First-principles data

LuYIr8B8 (P-4m2), (001) surface by DFT-r2SCAN -> r2SCAN energy change on adsorption of CH4 without dissociation -0.26 eV